First-principles data

Arsenic on the phosphorus site (AsP) in tetragonal Ag$_{2}$CuPS$_{4}$ (I$\bar{4}$) (1 out of 4) was studied in LDA, where its calculated widest gap near the Fermi level equals 0.680 eV and its calculated gap between filled and empty levels equals 0.680 eV.

Within HISS, the (11$\bar{2}$0) face of rhombohedral LaOH (R$\bar{3}$m) (8.0-Å-thick slab) is found to have an electron affinity of 0.98 eV.

orthorhombic Sc$_{8}$C$_{2}$Bi$_{3}$Pb (Amm2) was studied in PET-OMat-S (machine-learned potential), where its bulk modulus equals 69 GPa.

The (110) surface of Ge2STe (P21/m) (13.1 Å film) was studied in HSE06, where its calculated band gap equals 1.18 eV.

Within r2SCAN, the (100) face of tetragonal Y$_{4}$Ru$_{3}$Ni (I4/mmm) (4.7-Å-thick slab) is found to have a work function of 2.85 eV.

Within PBE0, Ag2PbMnCl6 (R-3) is found to have a calculated widest gap near the Fermi level of 4.876 eV, a calculated gap between filled and empty levels of 4.876 eV and a largest spin moment on one atom of 4.578 μB.

Within PET-MAD-S 1.6+D3(BJ) (machine-learned potential), rhombohedral CaPS$_{3}$ (R$\bar{3}$) is found to have an energy of formation of -1.29 eV per atom.

Within HSE06, a neutral carbon vacancy (VC) (site 2 of 2) in monoclinic Hf$_{8}$C$_{3}$N$_{2}$ (C2/m) (calculated in a cell of 26 atoms) is found to have a density of states within about 0.4 eV of the Fermi level of 0.404 states/eV per atom.